First-principles data

A hydrogen interstitial defect neighboring vanadium substituting for silicon in 4H-silicon carbide [P6_3mc, No. 186] (4H polytype, charge -2, spin 1, on the quasi-cubic site of Si, about Cs symmetry, nucleus: C with 3 Si at 1.82 to 1.84 Å and 1 V at 2.07 Å, 2.07 Å from the atom with the most spin) was studied in DD-PBE0 on HSE06 geometries, where its isotropic HFCC for ¹³C equals -11.7 MHz, its anisotropic ¹³C HFC A_aniso (A∥ = A_iso + 2A_aniso) equals 0.36 MHz and its site spin magnetisation (Voronoi-cell integration) equals 0.001 electrons. Within PBEsol on HSE06 geometries, Be on C's site next to Be on C's site in C [Fd-3m] (charge 0, spin 1, about C3v symmetry, nucleus: C with 4 C at 1.54 Å, 2.45 Å from the atom with the most spin, mean of 6 alike) is found to have an isotropic HFCC for ¹³C of 5.26 MHz, an anisotropic ¹³C HFC A_aniso (A∥ = A_iso + 2A_aniso) of 1.83 MHz and a site spin magnetisation (Voronoi-cell integration) of 0.026 electrons.